First-principles data

At the DFT (r2SCAN) level, Na3Ge (P42/mnm) shows a density of 1.94 g/cm³, an energy above competing phases of 40 meV/atom and a states at Fermi level of 0.47 per eV per atom.
According to r2SCAN+rVV10, CsPbSb (P6_3mc, no. 186) has a density of 6.02 g/cm³, an energy above competing phases of 17 meV/atom and a cohesive energy of 2.67 eV/atom.
According to DFT (r2SCAN), Tl2Cd3Te4 (Ibam, no. 72) has a density of 6.63 g/cm³, an energy above competing phases of 64 meV/atom and a cohesive energy of 2.26 eV/atom.
According to DFT (r2SCAN), calcium perrhenate (CaRe2O8) (P2_13, no. 198) has a density of 4.02 g/cm³, an energy above competing phases of 6 meV/atom and a cohesive energy of 5.78 eV/atom. Measurements on CaRe2O8 (phase not stated) find a density of 4.94 g/cm³.